SiF4 (No. 217) was studied in LDA, where its calculated energy gap equals 7.51 eV. CaNi2As2 (No. 129) (biaxially strained by -3% in the (001) plane) was studied in r2SCAN, where its elastic strain energy equals 14.97 meV per atom and its average in-plane stress (tensile positive) equals -4.788 GPa. Within HSE06, Ru2Sn3Pb (No. 42) is found to have a volume of 19.8 Å³ per atom. SrSnS3 (Pm-3m) (at 12 GPa) was studied in r2SCAN, where its Poisson's ratio νH in the Hill approximation equals 0.319, its aggregate compressional wave velocity VP equals 6.259 km/s, its polycrystalline shear wave velocity equals 3.224 km/s and its Debye characteristic temperature from elastic data equals 384.9 K. Nb5CN4 (R-3m) (at 6 GPa) was studied in r2SCAN (remark: doubtful), where its mean density of states in a window of roughly ±0.2 eV centred on EF equals 0.438 states/eV per atom. MgCu7S5Se3 (P3m1) (+1.5% biaxial strain in the (0001) plane, other dimensions held) was studied in PBEsol, where its mean density of states in a window of roughly ±0.4 eV centred on EF equals 0.770 states/eV per atom, its elastic strain energy equals 4.123 meV per atom and its average in-plane stress (tensile positive) equals 2.460 GPa. Within MACE-MPA-0+D3(BJ) (machine-learned potential), Cu2CdGeTe4 (No. 82) is found to have a formation energy per atom of -0.09 eV atom⁻¹. Within SCAN, KAgCl3 (No. 167) is found to have a mean density of states in a window of roughly ±0.2 eV centred on EF of 0.266 states/eV per atom. Within optPBE-vdW, AgNiCuAl (No. 47) is found to have a formation energy per atom of -0.14 eV atom⁻¹. Within LDA, RbCoF3 (P4/mmm) is found to have a magnetization M of 0.00 μB per atom. Within PBEsol0, C8H6O4 (No. 2) is found to have a calculated smallest valence-to-conduction band gap at the same k-point of 4.413 eV. Within PET-OMat-S (machine-learned potential), HfTi2Pt4Sb4 (No. 39) is found to have a polycrystalline shear wave velocity of 2.168 km/s and a Debye characteristic temperature from elastic data of 256.8 K. Within SCAN, Sr2CdSeO6 (No. 225) is found to have a me* of 0.23 m₀. Within PBEsol, Mg3Pb3Cu4In4 (C2/m) (C2/m order with 100% unlike pairs) is found to have a mean density of states in a window of roughly ±0.4 eV centred on EF of 0.355 states/eV per atom. Within PET-OMat-S (machine-learned potential), RhC6N6H3 (No. 162) (remark: without LO-TO splitting) is found to have a maximum zone-center phonon frequency (no LO-TO splitting) of 2309 cm⁻¹. NaMnSnO4 (Cmcm) was studied in PBE+U, where its highest spin magnetic moment among all atomic sites equals 3.900 μB.